DFT results

NdTeCl in P4/nmm, tetragonal / DFT (r2SCAN) / ΔHf: -2.19 eV/atom
FeIr2Pd in R3m / MACE-MPA-0 (machine-learned potential) / ΔHf: -0.01 eV/atom
LaScPt2Zn in I-4m2, tetragonal / MS-B86bl (remark: doubtful: it includes the strain energy of another functional's geometry) / ΔHf: -0.98 eV/atom
silver indium disulfide (AgInS2) in Pna21, orthorhombic / DFT (PBEsol) / ΔHf: -0.44 eV/atom
ordered Hf0.5Zr0.5Ag in P4mm, tetragonal / WC (remark: doubtful: it includes the strain energy of another functional's geometry) / ΔHf: -0.16 eV/atom
SrRhAuGa2 in P4/nmm / r2SCAN+D3(BJ)-ATM / ΔHf: -0.71 eV/atom
W3VSe5Te3 in Pm, monoclinic / PET-MAD-S 1.6 (machine-learned potential) (remark: doubtful: it includes the strain energy of another functional's geometry) / ΔHf: -0.46 eV/atom
ordered Mo0.75W0.25Te2 in Pm, monoclinic / rev-vdW-DF2 (remark: doubtful: it includes the strain energy of another functional's geometry) / ΔHf: -0.12 eV/atom